First-principles data

HSE06 predicts that a (110)-oriented surface of intermetallic MnPd4 in I4/m (12.9 Å film) (remark: not the ground state) has an electron work function of 4.80 eV.
PBEsol predicts that a neutral In vacancy (site 2 of 4) in In2PAs in Cc (32-atom cell, from the pure elements) has a formation energy E_f of 3.91 eV.
PBEsol+DMFT gives a (100)-oriented surface of intermetallic Fe8Ir in I4/mmm (8.5 Å film) a highest long-lived on-site d-electron moment in the paramagnetic (PM) phase of 2.752 μB and a highest instantaneous on-site magnetic moment of the d electrons of 2.914 μB.
r2SCAN+D4 gives a S substitutional on O (S_O) in BiGaO3 (bismuth gallium oxide) in R-3 (1 in 24) a substitution energy of 2.25 eV.